{"formula": "gallium nitride/amorphous Sr₀.₈Ti₀.₂O₁.₂ interface", "xc": "r²SCAN with hybrid band edges", "remark": "a learned potential made the glass; this method failed a lab check: barrier for electrons", "conduction band offset (Sr₀.₈Ti₀.₂O₁.₂ relative to GaN) [eV]": 1.675}
{"formula": "R-3m PtCoO2(0001) on Pnma Ba3GeO(010)", "xc": "r²SCAN+rVV10 with HSE06 band edges", "remark": "this method failed a lab check: a barrier's change between two metals on one substrate", "Φ_Bn [eV]": 0.98, "Φ_Bp [eV]": -0.40}